Calculated properties

formula & symmetry & case & method & E_surf [J/m2] \\
\hline
RbLuO2 & R-3m & (10-17)-oriented surface & r²SCAN & 0.66 \\
Ti3Mn & Fm-3m & (110) surface & r²SCAN & 1.91 \\
thortveitite-type indium pyrosilicate & - & (110)-oriented surface & r2SCAN+rVV10 & 1.18 \\
RbAu3Cd5 & Cmcm & (001)-oriented surface & r²SCAN & 0.53 \\